Relaxed structures from a DFT study of the reaction H2S(g) → SH* + H* (dissociative adsorption) at neighbouring atoms of two dimers in one row (bare Ge and bare Ge) on clean Ge(001)-2×1

They can include metastable forms and reference structures, such as a clean host or a free molecule. Learned potentials proposed many of the starting structures, and made any amorphous part.

A slab (Ge112H34S), relaxed in r2SCAN+rVV10 with the first 64 atoms held:
147
Lattice="16.001 0 0 0 16.001 0 0 0 25" pbc="T T F"
H 2 0.829 6
H 6 0.829 6
H 10.001 0.829 6
H 14.001 0.829 6
H 2 3.171 6
H 6 3.171 6
H 10.001 3.171 6
H 14.001 3.171 6
H 2 4.829 6
H 6 4.829 6
H 10.001 4.829 6
H 14.001 4.829 6
H 2 7.171 6
H 6 7.171 6
H 10.001 7.171 6
H 14.001 7.171 6
H 2 8.83 6
H 6 8.83 6
H 10.001 8.83 6
H 14.001 8.83 6
H 2 11.172 6
H 6 11.172 6
H 10.001 11.172 6
H 14.001 11.172 6
H 2 12.83 6
H 6 12.83 6
H 10.001 12.83 6
H 14.001 12.83 6
H 2 15.172 6
H 6 15.172 6
H 10.001 15.172 6
H 14.001 15.172 6
Ge 2 2 7
Ge 6 2 7
Ge 10.001 2 7
Ge 14.001 2 7
Ge 2 6 7
Ge 6 6 7
Ge 10.001 6 7
Ge 14.001 6 7
Ge 2 10.001 7
Ge 6 10.001 7
Ge 10.001 10.001 7
Ge 14.001 10.001 7
Ge 2 14.001 7
Ge 6 14.001 7
Ge 10.001 14.001 7
Ge 14.001 14.001 7
Ge 0 2 8.414
Ge 4 2 8.414
Ge 8.001 2 8.414
Ge 12.001 2 8.414
Ge 0 6 8.414
Ge 4 6 8.414
Ge 8.001 6 8.414
Ge 12.001 6 8.414
Ge 0 10.001 8.414
Ge 4 10.001 8.414
Ge 8.001 10.001 8.414
Ge 12.001 10.001 8.414
Ge 0 14.001 8.414
Ge 4 14.001 8.414
Ge 8.001 14.001 8.414
Ge 12.001 14.001 8.414
Ge 4.068 -0.001 9.826
Ge 7.987 0.002 9.825
Ge 12.057 0 9.826
Ge 15.988 0 9.825
Ge 4.017 4 9.826
Ge 7.941 4.002 9.826
Ge 12.012 4 9.825
Ge 15.937 4.001 9.824
Ge 4.066 8.001 9.825
Ge 7.979 7.996 9.818
Ge 12.057 8 9.822
Ge 15.989 8 9.822
Ge 4.018 12.001 9.825
Ge 7.939 12.003 9.822
Ge 12.011 12.001 9.822
Ge 15.939 12.002 9.821
Ge 2.035 0.001 11.144
Ge 1.969 4 11.143
Ge 2.033 8 11.143
Ge 10.017 7.994 11.134
Ge 1.97 12.001 11.139
Ge 9.968 12.006 11.142
Ge 9.972 4 11.152
Ge 10.026 15.998 11.151
Ge 14.028 0.002 11.327
Ge 5.975 4 11.334
Ge 13.969 4 11.33
Ge 6.031 8.004 11.335
Ge 14.03 7.996 11.32
Ge 5.975 12.002 11.332
Ge 13.972 12.004 11.321
Ge 6.035 15.996 11.337
Ge 2.003 2.001 12.534
Ge 10.003 1.999 12.54
Ge 2.004 6 12.532
Ge 10.008 6.004 12.538
Ge 2.002 10.003 12.53
Ge 9.993 9.99 12.501
Ge 2.006 13.999 12.53
Ge 10.015 14.003 12.535
Ge 6.009 1.999 12.795
Ge 14 2 12.79
Ge 6.01 6.002 12.797
Ge 14.003 6.003 12.791
Ge 6.015 10.006 12.799
Ge 14 9.998 12.768
Ge 6.021 13.994 12.805
Ge 13.997 14.003 12.787
Ge 11.886 9.879 14.041
Ge 3.919 1.873 14.128
Ge 11.917 1.874 14.134
Ge 0.087 2.128 14.126
Ge 8.095 2.128 14.139
Ge 0.089 5.868 14.125
Ge 8.1 5.874 14.138
Ge 3.917 6.131 14.128
Ge 11.922 6.137 14.138
Ge 3.913 9.875 14.127
Ge 0.081 10.121 14.113
Ge 8.112 10.151 14.131
Ge 0.086 13.876 14.115
Ge 8.116 13.854 14.144
Ge 3.916 14.13 14.13
Ge 11.903 14.13 14.106
Ge 0.989 0 14.913
Ge 3.016 4.001 14.915
Ge 11.017 4.004 14.929
Ge 0.988 7.997 14.91
Ge 8.999 8.013 14.905
Ge 3.011 12.002 14.932
Ge 9.003 15.996 14.912
Ge 11.129 11.99 15.06
Ge 3.377 0.002 15.739
Ge 0.624 3.998 15.74
Ge 8.627 4.001 15.749
Ge 3.375 8.003 15.738
Ge 11.389 8.044 15.698
Ge 0.603 11.999 15.719
Ge 11.388 15.993 15.732
Ge 8.65 11.994 15.787
H 13.581 11.795 16.815
H 12.235 10.453 17.293
S 12.316 11.808 17.298

A slab (Ge112H34S), relaxed in r2SCAN+rVV10 with the first 64 atoms held:
147
Lattice="16.001 0 0 0 16.001 0 0 0 25" pbc="T T F"
H 2 0.829 6
H 6 0.829 6
H 10.001 0.829 6
H 14.001 0.829 6
H 2 3.171 6
H 6 3.171 6
H 10.001 3.171 6
H 14.001 3.171 6
H 2 4.829 6
H 6 4.829 6
H 10.001 4.829 6
H 14.001 4.829 6
H 2 7.171 6
H 6 7.171 6
H 10.001 7.171 6
H 14.001 7.171 6
H 2 8.83 6
H 6 8.83 6
H 10.001 8.83 6
H 14.001 8.83 6
H 2 11.172 6
H 6 11.172 6
H 10.001 11.172 6
H 14.001 11.172 6
H 2 12.83 6
H 6 12.83 6
H 10.001 12.83 6
H 14.001 12.83 6
H 2 15.172 6
H 6 15.172 6
H 10.001 15.172 6
H 14.001 15.172 6
Ge 2 2 7
Ge 6 2 7
Ge 10.001 2 7
Ge 14.001 2 7
Ge 2 6 7
Ge 6 6 7
Ge 10.001 6 7
Ge 14.001 6 7
Ge 2 10.001 7
Ge 6 10.001 7
Ge 10.001 10.001 7
Ge 14.001 10.001 7
Ge 2 14.001 7
Ge 6 14.001 7
Ge 10.001 14.001 7
Ge 14.001 14.001 7
Ge 0 2 8.414
Ge 4 2 8.414
Ge 8.001 2 8.414
Ge 12.001 2 8.414
Ge 0 6 8.414
Ge 4 6 8.414
Ge 8.001 6 8.414
Ge 12.001 6 8.414
Ge 0 10.001 8.414
Ge 4 10.001 8.414
Ge 8.001 10.001 8.414
Ge 12.001 10.001 8.414
Ge 0 14.001 8.414
Ge 4 14.001 8.414
Ge 8.001 14.001 8.414
Ge 12.001 14.001 8.414
Ge 4.065 0 9.825
Ge 7.989 0.002 9.825
Ge 12.059 0 9.827
Ge 15.987 0 9.826
Ge 4.016 4 9.825
Ge 7.942 4.002 9.827
Ge 12.014 4 9.825
Ge 15.938 4.001 9.826
Ge 4.062 8 9.824
Ge 7.979 7.996 9.817
Ge 12.058 8 9.823
Ge 15.988 7.999 9.823
Ge 4.015 12 9.824
Ge 7.939 12.003 9.822
Ge 12.013 12.001 9.823
Ge 15.938 12.002 9.823
Ge 2.034 0.001 11.145
Ge 1.97 3.999 11.145
Ge 2.031 8 11.145
Ge 10.017 7.994 11.134
Ge 1.969 12 11.143
Ge 9.969 12.007 11.143
Ge 9.974 3.999 11.152
Ge 10.028 15.997 11.153
Ge 6.033 -0.001 11.331
Ge 14.028 -0.001 11.331
Ge 5.974 4 11.332
Ge 13.969 4 11.333
Ge 6.029 8.001 11.329
Ge 14.03 7.999 11.323
Ge 5.972 12.003 11.327
Ge 13.971 12.005 11.326
Ge 2.003 2 12.537
Ge 10.004 1.999 12.541
Ge 2.005 5.999 12.533
Ge 10.009 6.004 12.537
Ge 2 10 12.536
Ge 9.993 9.991 12.501
Ge 2.007 14 12.531
Ge 10.018 14.003 12.541
Ge 6.006 2 12.792
Ge 14.002 1.999 12.794
Ge 6.006 6.002 12.793
Ge 14.005 6.004 12.793
Ge 6.007 10.002 12.786
Ge 14.002 9.999 12.776
Ge 6.013 14 12.794
Ge 13.999 14.002 12.796
Ge 11.883 9.876 14.048
Ge 3.918 1.873 14.13
Ge 11.916 1.874 14.137
Ge 0.089 2.128 14.13
Ge 8.092 2.128 14.136
Ge 0.093 5.871 14.127
Ge 8.097 5.874 14.132
Ge 3.916 6.131 14.13
Ge 11.921 6.136 14.139
Ge 3.917 9.876 14.126
Ge 0.082 10.129 14.126
Ge 8.098 10.144 14.117
Ge 0.092 13.874 14.121
Ge 8.102 13.862 14.132
Ge 3.919 14.132 14.127
Ge 11.904 14.126 14.123
Ge 0.991 0 14.914
Ge 3.016 4.002 14.916
Ge 11.011 4.004 14.93
Ge 0.988 8.002 14.911
Ge 8.988 8.013 14.9
Ge 3.017 12.004 14.917
Ge 8.996 15.996 14.911
Ge 11.104 11.987 15.061
Ge 3.38 0 15.74
Ge 0.626 4 15.741
Ge 8.619 4.002 15.744
Ge 3.377 8.005 15.739
Ge 11.372 8.042 15.695
Ge 0.622 12.004 15.734
Ge 11.381 15.994 15.735
Ge 8.629 11.994 15.755
H 12.002 10.338 17.286
S 12.169 11.689 17.347
H 11.037 11.854 18.062

A slab (Ge112H34S), relaxed in r2SCAN+rVV10 with the first 64 atoms held:
147
Lattice="16.001 0 0 0 16.001 0 0 0 25" pbc="T T F"
H 2 0.829 6
H 6 0.829 6
H 10.001 0.829 6
H 14.001 0.829 6
H 2 3.171 6
H 6 3.171 6
H 10.001 3.171 6
H 14.001 3.171 6
H 2 4.829 6
H 6 4.829 6
H 10.001 4.829 6
H 14.001 4.829 6
H 2 7.171 6
H 6 7.171 6
H 10.001 7.171 6
H 14.001 7.171 6
H 2 8.83 6
H 6 8.83 6
H 10.001 8.83 6
H 14.001 8.83 6
H 2 11.172 6
H 6 11.172 6
H 10.001 11.172 6
H 14.001 11.172 6
H 2 12.83 6
H 6 12.83 6
H 10.001 12.83 6
H 14.001 12.83 6
H 2 15.172 6
H 6 15.172 6
H 10.001 15.172 6
H 14.001 15.172 6
Ge 2 2 7
Ge 6 2 7
Ge 10.001 2 7
Ge 14.001 2 7
Ge 2 6 7
Ge 6 6 7
Ge 10.001 6 7
Ge 14.001 6 7
Ge 2 10.001 7
Ge 6 10.001 7
Ge 10.001 10.001 7
Ge 14.001 10.001 7
Ge 2 14.001 7
Ge 6 14.001 7
Ge 10.001 14.001 7
Ge 14.001 14.001 7
Ge 0 2 8.414
Ge 4 2 8.414
Ge 8.001 2 8.414
Ge 12.001 2 8.414
Ge 0 6 8.414
Ge 4 6 8.414
Ge 8.001 6 8.414
Ge 12.001 6 8.414
Ge 0 10.001 8.414
Ge 4 10.001 8.414
Ge 8.001 10.001 8.414
Ge 12.001 10.001 8.414
Ge 0 14.001 8.414
Ge 4 14.001 8.414
Ge 8.001 14.001 8.414
Ge 12.001 14.001 8.414
Ge 4.053 0.001 9.819
Ge 7.986 0.002 9.824
Ge 12.05 -0.001 9.832
Ge 15.971 -0.001 9.833
Ge 4.027 4.002 9.831
Ge 7.948 4.003 9.829
Ge 12.016 3.998 9.822
Ge 15.946 3.999 9.82
Ge 4.06 7.998 9.819
Ge 7.977 7.999 9.819
Ge 12.053 7.998 9.817
Ge 15.983 8.002 9.828
Ge 4.017 12.001 9.826
Ge 7.96 11.998 9.823
Ge 12.03 12.005 9.818
Ge 15.94 12.003 9.821
Ge 2.024 0.002 11.141
Ge 1.974 4 11.142
Ge 2.031 8.001 11.144
Ge 10.021 7.986 11.132
Ge 1.969 12.003 11.144
Ge 9.997 12.007 11.141
Ge 9.982 4.004 11.156
Ge 10.018 15.99 11.164
Ge 6.022 0.012 11.317
Ge 5.986 4.016 11.346
Ge 13.977 3.989 11.318
Ge 6.018 7.987 11.326
Ge 14.014 8.013 11.324
Ge 5.987 11.994 11.319
Ge 13.981 12.017 11.332
Ge 14.01 15.986 11.349
Ge 1.999 2.001 12.532
Ge 9.996 2 12.546
Ge 2.001 6 12.532
Ge 9.933 6.006 12.539
Ge 1.997 10.002 12.535
Ge 10.013 9.987 12.493
Ge 1.987 14.004 12.533
Ge 10.043 13.991 12.545
Ge 5.998 2.002 12.792
Ge 13.998 2 12.795
Ge 6.032 6.009 12.828
Ge 14.024 5.999 12.759
Ge 5.996 9.997 12.773
Ge 13.991 10.008 12.784
Ge 5.971 14.005 12.76
Ge 13.946 13.997 12.833
Ge 8.119 9.867 14.034
Ge 3.911 1.877 14.128
Ge 11.914 1.856 14.147
Ge 0.087 2.127 14.127
Ge 8.077 2.154 14.144
Ge 0.09 5.868 14.129
Ge 11.937 6.005 14.102
Ge 3.918 6.135 14.123
Ge 3.917 9.869 14.128
Ge 0.077 10.133 14.124
Ge 11.907 10.182 14.119
Ge 0.066 13.87 14.123
Ge 8.06 14.003 14.091
Ge 3.904 14.135 14.127
Ge 8.118 6.011 14.19
Ge 11.853 13.969 14.189
Ge 9.059 0.061 14.939
Ge 3.016 4.009 14.916
Ge 10.917 3.95 14.931
Ge 0.977 8.004 14.914
Ge 10.933 8.081 14.904
Ge 3.008 12 14.906
Ge 0.98 15.994 14.914
Ge 8.973 11.94 15.075
Ge 3.374 0.007 15.741
Ge 0.623 3.996 15.742
Ge 8.549 4.053 15.734
Ge 3.37 7.998 15.737
Ge 8.559 8.011 15.673
Ge 0.621 12.003 15.733
Ge 11.425 15.948 15.713
Ge 11.433 12.033 15.765
H 6.608 11.522 16.907
H 8.074 10.297 17.287
S 7.871 11.646 17.362

A slab (Ge112H34S), relaxed in r2SCAN+rVV10 with the first 64 atoms held:
147
Lattice="16.001 0 0 0 16.001 0 0 0 25" pbc="T T F"
H 2 0.829 6
H 6 0.829 6
H 10.001 0.829 6
H 14.001 0.829 6
H 2 3.171 6
H 6 3.171 6
H 10.001 3.171 6
H 14.001 3.171 6
H 2 4.829 6
H 6 4.829 6
H 10.001 4.829 6
H 14.001 4.829 6
H 2 7.171 6
H 6 7.171 6
H 10.001 7.171 6
H 14.001 7.171 6
H 2 8.83 6
H 6 8.83 6
H 10.001 8.83 6
H 14.001 8.83 6
H 2 11.172 6
H 6 11.172 6
H 10.001 11.172 6
H 14.001 11.172 6
H 2 12.83 6
H 6 12.83 6
H 10.001 12.83 6
H 14.001 12.83 6
H 2 15.172 6
H 6 15.172 6
H 10.001 15.172 6
H 14.001 15.172 6
Ge 2 2 7
Ge 6 2 7
Ge 10.001 2 7
Ge 14.001 2 7
Ge 2 6 7
Ge 6 6 7
Ge 10.001 6 7
Ge 14.001 6 7
Ge 2 10.001 7
Ge 6 10.001 7
Ge 10.001 10.001 7
Ge 14.001 10.001 7
Ge 2 14.001 7
Ge 6 14.001 7
Ge 10.001 14.001 7
Ge 14.001 14.001 7
Ge 0 2 8.414
Ge 4 2 8.414
Ge 8.001 2 8.414
Ge 12.001 2 8.414
Ge 0 6 8.414
Ge 4 6 8.414
Ge 8.001 6 8.414
Ge 12.001 6 8.414
Ge 0 10.001 8.414
Ge 4 10.001 8.414
Ge 8.001 10.001 8.414
Ge 12.001 10.001 8.414
Ge 0 14.001 8.414
Ge 4 14.001 8.414
Ge 8.001 14.001 8.414
Ge 12.001 14.001 8.414
Ge 4.046 0 9.817
Ge 7.963 0 9.819
Ge 12.032 0.001 9.832
Ge 15.965 0 9.834
Ge 4.033 4.001 9.834
Ge 7.968 4.001 9.833
Ge 12.037 4.001 9.819
Ge 15.953 4.001 9.817
Ge 4.045 7.999 9.813
Ge 7.964 8 9.816
Ge 12.042 7.994 9.824
Ge 15.968 8.001 9.833
Ge 4.031 12.002 9.832
Ge 7.968 12.002 9.83
Ge 12.04 12.003 9.813
Ge 15.953 12.001 9.816
Ge 2.019 0.001 11.142
Ge 1.979 4.001 11.143
Ge 2.021 8.002 11.143
Ge 9.999 7.99 11.132
Ge 1.979 12.002 11.143
Ge 10.017 12.007 11.142
Ge 10.013 4 11.155
Ge 9.989 15.995 11.153
Ge 6.004 0 11.32
Ge 13.995 -0.002 11.343
Ge 6.002 4.001 11.343
Ge 13.995 4 11.322
Ge 6.002 7.999 11.313
Ge 14 8.001 11.34
Ge 5.998 12.006 11.336
Ge 13.995 12.002 11.317
Ge 1.997 2.001 12.533
Ge 9.997 1.998 12.539
Ge 1.996 6.002 12.532
Ge 9.992 6.004 12.543
Ge 1.996 10.002 12.534
Ge 10.01 9.988 12.494
Ge 1.99 14.002 12.532
Ge 9.982 14.002 12.542
Ge 6.001 1.994 12.793
Ge 13.99 2.006 12.793
Ge 5.997 6.011 12.793
Ge 13.992 5.995 12.793
Ge 5.999 9.995 12.776
Ge 13.985 10.008 12.788
Ge 6.002 14.008 12.795
Ge 13.978 13.993 12.794
Ge 8.122 9.875 14.037
Ge 3.912 1.87 14.125
Ge 8.086 1.869 14.135
Ge 0.08 2.131 14.123
Ge 11.904 2.131 14.138
Ge 0.082 5.867 14.125
Ge 11.904 5.87 14.137
Ge 3.909 6.134 14.126
Ge 8.078 6.139 14.143
Ge 3.917 9.87 14.126
Ge 0.075 10.13 14.122
Ge 11.894 10.151 14.119
Ge 0.072 13.868 14.123
Ge 11.891 13.854 14.139
Ge 3.909 14.136 14.124
Ge 8.095 14.13 14.121
Ge 3.016 4.001 14.912
Ge 8.976 4.003 14.934
Ge 0.973 8.001 14.913
Ge 11.017 8.013 14.902
Ge 3.009 12.003 14.904
Ge 0.97 15.998 14.912
Ge 11.008 15.995 14.915
Ge 8.892 11.986 15.052
Ge 3.363 0.002 15.737
Ge 0.625 3.998 15.738
Ge 3.366 8.002 15.738
Ge 8.627 8.046 15.695
Ge 0.622 11.998 15.732
Ge 8.622 15.994 15.74
Ge 11.371 4.002 15.75
Ge 11.365 11.992 15.772
H 6.555 11.611 16.902
H 7.995 10.358 17.301
S 7.824 11.708 17.346

A slab (Ge112H36S), relaxed in r2SCAN+rVV10 with the first 64 atoms held:
149
Lattice="16.001 0 0 0 16.001 0 0 0 25" pbc="T T F"
H 2 0.829 6
H 6 0.829 6
H 10.001 0.829 6
H 14.001 0.829 6
H 2 3.171 6
H 6 3.171 6
H 10.001 3.171 6
H 14.001 3.171 6
H 2 4.829 6
H 6 4.829 6
H 10.001 4.829 6
H 14.001 4.829 6
H 2 7.171 6
H 6 7.171 6
H 10.001 7.171 6
H 14.001 7.171 6
H 2 8.83 6
H 6 8.83 6
H 10.001 8.83 6
H 14.001 8.83 6
H 2 11.172 6
H 6 11.172 6
H 10.001 11.172 6
H 14.001 11.172 6
H 2 12.83 6
H 6 12.83 6
H 10.001 12.83 6
H 14.001 12.83 6
H 2 15.172 6
H 6 15.172 6
H 10.001 15.172 6
H 14.001 15.172 6
Ge 2 2 7
Ge 6 2 7
Ge 10.001 2 7
Ge 14.001 2 7
Ge 2 6 7
Ge 6 6 7
Ge 10.001 6 7
Ge 14.001 6 7
Ge 2 10.001 7
Ge 6 10.001 7
Ge 10.001 10.001 7
Ge 14.001 10.001 7
Ge 2 14.001 7
Ge 6 14.001 7
Ge 10.001 14.001 7
Ge 14.001 14.001 7
Ge 0 2 8.414
Ge 4 2 8.414
Ge 8.001 2 8.414
Ge 12.001 2 8.414
Ge 0 6 8.414
Ge 4 6 8.414
Ge 8.001 6 8.414
Ge 12.001 6 8.414
Ge 0 10.001 8.414
Ge 4 10.001 8.414
Ge 8.001 10.001 8.414
Ge 12.001 10.001 8.414
Ge 0 14.001 8.414
Ge 4 14.001 8.414
Ge 8.001 14.001 8.414
Ge 12.001 14.001 8.414
Ge 4.058 0.001 9.822
Ge 7.987 0.004 9.823
Ge 12.058 0.002 9.826
Ge 15.981 0 9.828
Ge 4.017 3.999 9.826
Ge 7.942 4 9.825
Ge 12.015 3.996 9.821
Ge 15.943 3.999 9.822
Ge 4.061 8 9.823
Ge 7.98 7.999 9.82
Ge 12.05 8.001 9.823
Ge 15.985 8.001 9.828
Ge 4.015 12.001 9.826
Ge 7.953 12 9.823
Ge 12.021 12.003 9.819
Ge 15.941 12.002 9.824
Ge 2.029 -0.001 11.144
Ge 1.971 4 11.146
Ge 9.977 4.002 11.145
Ge 2.032 8 11.148
Ge 10.017 8.006 11.142
Ge 1.97 11.999 11.148
Ge 9.986 11.998 11.143
Ge 10.025 0.001 11.15
Ge 6.027 0.007 11.322
Ge 5.974 4.004 11.332
Ge 13.974 3.993 11.321
Ge 6.026 7.994 11.328
Ge 14.018 8.006 11.325
Ge 5.981 11.997 11.32
Ge 13.974 12.008 11.329
Ge 14.022 15.993 11.338
Ge 2 1.999 12.533
Ge 10.001 2.005 12.547
Ge 2.003 5.999 12.538
Ge 9.973 6 12.51
Ge 2.004 9.999 12.541
Ge 10.008 10.001 12.509
Ge 1.999 14.001 12.535
Ge 10.037 14.004 12.514
Ge 5.996 2.001 12.792
Ge 14.004 2 12.791
Ge 6.008 5.997 12.799
Ge 14.016 5.996 12.771
Ge 5.992 10.002 12.781
Ge 14.003 10.004 12.786
Ge 5.985 14.003 12.772
Ge 13.983 13.999 12.809
Ge 3.91 1.874 14.13
Ge 11.923 1.857 14.145
Ge 0.089 2.126 14.129
Ge 8.078 2.148 14.144
Ge 0.088 5.87 14.131
Ge 8.117 5.889 14.1
Ge 11.908 6.026 14.069
Ge 3.92 6.135 14.135
Ge 3.919 9.867 14.14
Ge 8.113 10.014 14.052
Ge 11.886 10.003 14.073
Ge 0.085 10.128 14.131
Ge 0.083 13.867 14.127
Ge 8.096 13.978 14.064
Ge 3.911 14.132 14.132
Ge 11.876 14.09 14.124
Ge 9.04 0.051 14.939
Ge 3.014 4.006 14.915
Ge 10.964 3.953 14.94
Ge 0.989 8 14.915
Ge 3.017 11.999 14.916
Ge 0.985 15.995 14.915
Ge 8.697 7.971 15.273
Ge 11.207 8.009 15.334
Ge 8.789 11.994 15.333
Ge 11.283 12.025 15.318
Ge 3.376 0.003 15.745
Ge 0.621 3.997 15.743
Ge 8.58 4.03 15.741
Ge 0.626 12 15.743
Ge 11.422 15.973 15.741
Ge 3.38 7.997 15.759
H 11.735 7.983 16.777
H 8.219 12.014 16.76
H 11.777 11.99 16.774
S 7.796 8.102 17.327
H 7.97 6.794 17.595

A slab (Ge112H34S), relaxed in r2SCAN+rVV10 with the first 64 atoms held:
147
Lattice="16.001 0 0 0 16.001 0 0 0 25" pbc="T T F"
H 2 0.829 6
H 6 0.829 6
H 10.001 0.829 6
H 14.001 0.829 6
H 2 3.171 6
H 6 3.171 6
H 10.001 3.171 6
H 14.001 3.171 6
H 2 4.829 6
H 6 4.829 6
H 10.001 4.829 6
H 14.001 4.829 6
H 2 7.171 6
H 6 7.171 6
H 10.001 7.171 6
H 14.001 7.171 6
H 2 8.83 6
H 6 8.83 6
H 10.001 8.83 6
H 14.001 8.83 6
H 2 11.172 6
H 6 11.172 6
H 10.001 11.172 6
H 14.001 11.172 6
H 2 12.83 6
H 6 12.83 6
H 10.001 12.83 6
H 14.001 12.83 6
H 2 15.172 6
H 6 15.172 6
H 10.001 15.172 6
H 14.001 15.172 6
Ge 2 2 7
Ge 6 2 7
Ge 10.001 2 7
Ge 14.001 2 7
Ge 2 6 7
Ge 6 6 7
Ge 10.001 6 7
Ge 14.001 6 7
Ge 2 10.001 7
Ge 6 10.001 7
Ge 10.001 10.001 7
Ge 14.001 10.001 7
Ge 2 14.001 7
Ge 6 14.001 7
Ge 10.001 14.001 7
Ge 14.001 14.001 7
Ge 0 2 8.414
Ge 4 2 8.414
Ge 8.001 2 8.414
Ge 12.001 2 8.414
Ge 0 6 8.414
Ge 4 6 8.414
Ge 8.001 6 8.414
Ge 12.001 6 8.414
Ge 0 10.001 8.414
Ge 4 10.001 8.414
Ge 8.001 10.001 8.414
Ge 12.001 10.001 8.414
Ge 0 14.001 8.414
Ge 4 14.001 8.414
Ge 8.001 14.001 8.414
Ge 12.001 14.001 8.414
Ge 4.054 0.003 9.818
Ge 7.98 -0.001 9.822
Ge 12.062 0 9.822
Ge 15.988 0.002 9.821
Ge 4.013 4.001 9.828
Ge 7.941 4 9.829
Ge 12.013 3.995 9.825
Ge 15.937 4.001 9.825
Ge 4.063 7.999 9.821
Ge 7.99 8.004 9.832
Ge 12.063 8.002 9.825
Ge 15.992 8 9.825
Ge 4.011 11.999 9.824
Ge 7.941 12 9.822
Ge 12.023 12.002 9.819
Ge 15.941 12 9.823
Ge 2.028 0.002 11.144
Ge 10.028 0.008 11.14
Ge 1.966 4.003 11.147
Ge 2.036 7.997 11.146
Ge 1.968 11.995 11.148
Ge 9.981 11.984 11.134
Ge 9.975 4.004 11.151
Ge 10.041 7.989 11.159
Ge 6.018 0.015 11.318
Ge 14.031 0.01 11.324
Ge 5.97 4.013 11.334
Ge 13.968 4.006 11.33
Ge 6.023 7.989 11.328
Ge 14.033 7.99 11.324
Ge 5.973 11.993 11.324
Ge 13.973 11.996 11.328
Ge 1.995 2.001 12.535
Ge 10 1.994 12.541
Ge 2 6.001 12.543
Ge 9.974 5.988 12.543
Ge 1.997 9.996 12.541
Ge 9.976 10.009 12.536
Ge 1.995 14.001 12.529
Ge 9.995 13.99 12.503
Ge 5.987 2.008 12.789
Ge 13.997 2.006 12.79
Ge 6.013 6.002 12.813
Ge 13.98 6 12.799
Ge 5.975 9.992 12.781
Ge 14 9.989 12.782
Ge 5.956 14.009 12.759
Ge 14.014 14.008 12.773
Ge 3.904 1.879 14.131
Ge 11.909 1.896 14.133
Ge 0.08 2.137 14.131
Ge 8.069 2.174 14.131
Ge 0.075 5.874 14.126
Ge 8.116 5.931 14.119
Ge 3.917 6.138 14.138
Ge 11.89 6.152 14.136
Ge 11.914 9.801 14.117
Ge 3.907 9.861 14.143
Ge 8.076 9.948 14.076
Ge 0.079 10.121 14.128
Ge 0.088 13.876 14.125
Ge 8.055 14.007 14.058
Ge 3.896 14.133 14.133
Ge 11.919 14.163 14.09
Ge 0.98 0.008 14.916
Ge 9.006 0.075 14.936
Ge 3.01 4.012 14.919
Ge 10.986 4.026 14.906
Ge 0.983 7.996 14.922
Ge 3.008 11.994 14.913
Ge 11.201 11.983 14.886
Ge 8.802 7.966 15.336
Ge 8.729 11.988 15.268
Ge 3.371 0.007 15.747
Ge 11.401 0.008 15.74
Ge 0.617 4.007 15.743
Ge 8.606 4.045 15.72
Ge 0.614 11.999 15.736
Ge 3.377 7.996 15.767
Ge 11.353 7.99 15.79
H 8.397 12.035 16.766
S 7.632 8.124 17.266
H 7.974 6.895 17.695
